Calculated properties

| crystal | space group | case | method | remark | isotropic ¹⁷⁷Hf hyperfine coupling a [MHz] | axial ¹⁷⁷Hf hyperfine coupling b (A∥ = a + 2b) [MHz] |
|---|---|---|---|---|---|---|
| HfZrO4 | Pc | Al on Hf's site next to a vacancy of O, polar orthorhombic phase, Hf and Zr in alternate (001) planes, charge 0, spin 1/2, on the O site with 2 Hf and 2 Zr at a mean 2.19 Å, about C1 symmetry, nucleus: Hf with 6 O at 2.03 to 2.21 Å, with the most spin | PBEsol on HSE06 geometries | hardly checked against measurements for such a metal; the isotropic part lacks core polarization | 126 | 10.4 |
| monoclinic hafnium(IV) oxide | - | interstitial Ni atom, charge -1, spin 1/2, about C1 symmetry, nucleus: Hf with 7 O at 2.10 to 2.29 Å and 1 Ni at 2.61 Å, 2.61 Å from the atom with the most spin | PBEsol on HSE06 geometries | hardly checked against measurements for such a metal; this charge is never the stable one; the orbital term is left out, and may be large; the isotropic part lacks core polarization | -0.22 | -0.06 |